Calculated properties

monoclinic HfO2 [P21/c], Pd on Hf's site, charge +2, spin 1, about C1 symmetry, nucleus: O with 3 Hf at 2.16 to 2.22 Å, 2.61 Å from the atom with the most spin / r²SCAN on HSE06 geometries (remark: in a test radical the isotropic part was over 25% off the all-electron value) / ¹⁷O isotropic hyperfine coupling constant -44.2 MHz / uniaxial hyperfine constant b of the oxygen-17 nucleus (A∥ = a + 2b) -54.4 MHz
product complex of the gas-phase abstraction Ru(dmbd)(CO)3 + O → Ru(CH3C(CH2)C(CH2)CH2)(CO)3 + OH, triplet; dmbd: 2,3-dimethylbutadiene / ωB97M-V//ωB97X-D3(BJ) (remark: not checked against measurements) / 298 K enthalpy referenced to the isolated reactants -154.5 kJ mol⁻¹
amorphous In-Zn mixed oxide with a molar In-to-Zn ratio of 1:3, O atom (of those within 4 Å) whose 1s level changes most at an O vacancy (charge +2) / HSE06 ΔSCF on r²SCAN geometries (remark: not checked against measurements; a learned potential made the glass; without the cell's charged background, about 0.2 eV higher per unit of positive charge; some sites include a lasting rearrangement of the glass) / average O 1s binding energy shift of 34 sites with respect to the O average in the defect-free film 0.36 eV / shift in O 1s core-electron binding energy (ΔCEBE) from the O average of the film without defects, minimum of 34 sites -0.62 eV / highest of 34 site-resolved oxygen 1s binding-energy shifts, with the oxygen mean in the defect-free film taken as zero 1.23 eV / mean core-level binding-energy shift ΔEB of O 1s (8 sites bonded to 2 In and 2 Zn, zero at the O average of the defect-free film) 0.32 eV / mean core-level binding-energy shift ΔEB of O 1s (14 sites bonded to 1 In and 3 Zn, zero at the O average of the defect-free film) 0.47 eV / site-averaged O 1s CLS in 4-fold zinc coordination (8 sites, site BE minus mean O BE in the defect-free film) 0.42 eV
ordered Hf0.5Zr0.5O2 [Pc], La-Ti pair (La(Hf)–Ti(Hf)), polar orthorhombic phase, Hf and Zr in alternate (001) planes, charge 0, spin 1/2, about C1 symmetry, nucleus: La with 8 O at 2.21 to 3.00 Å, part of the defect, 4.7 Å from the atom with the most spin / DFT-HSE06 (remark: hardly checked against measurements for such a metal; a lower, rearranged state exists; the isotropic part lacks core polarization) / lanthanum-139 principal hyperfine constant closest to zero 11.9 MHz / lanthanum-139 principal hyperfine constant A2 (second largest in magnitude) 12.0 MHz / eigenvalue of the ¹³⁹La hyperfine interaction tensor with the largest absolute value 43.8 MHz
Ni6/Pt(111), unreacted with the surface / RPBE (remark: the same calculation in r2SCAN+rVV10 missed its lab check; the program warned about an electronic state) / E_upright/heaped − E_flat 0.68 eV
H in-diffusion at the Ni-terminated δ-Ni2Si(100) surface, a, b, c labelled so that b < a < c, most weakly bound adatom of the H layer at 9.6 atoms per square nanometre (5 per cell), all other adatoms left adsorbed, from the lowest-energy site no deeper than 2.15 Å to the lowest-energy site between 2.15 and 4.3 Å deep / r²SCAN+rVV10 on rescaled rev-vdW-DF2 geometries (remark: not checked against measurements; not the effective barrier, as the route passes a lower minimum that would trap the atom) / energy of the saddle point relative to the starting site, without zero-point energy 0.66 eV
the aqueous conversion of [WO2(C2HO4)(C2O4)(OH)]²⁻ (distorted octahedral, singlet, ligand bound by 3 carboxyl O, protonated at carboxyl O) to [WO2(C2O4)2]²⁻ (octahedral, singlet, ligand bound by 4 carboxyl O), balanced by liquid water; ligand, in any protonation state: oxalate / PBE0-D3(BJ)/SMD//B3LYP-D4 with no outer waters (remark: not checked against measurements) / ΔG° at 25 °C -19.8 kJ mol⁻¹
β-Si3N4(0001) with 6.0 OH and 6.0 NH per nm², band of the symmetric Hf-N stretch of N bonded to two C and Hf (mixed with the rock of CH3 bonded to N; symmetric N-C stretch of CH3 bonded to N; one mode per cell) at the reacting site after the step O-H* + Hf(NMe2)4 → O-Hf(NMe2)3* + HNMe2, 1.5 nm² cell / r²SCAN+rVV10 (remark: not checked against measurements; the product may have lower forms; less sure, as it couples to atoms that were held) / surface-normal component of the infrared intensity per cell 2.7 km/mol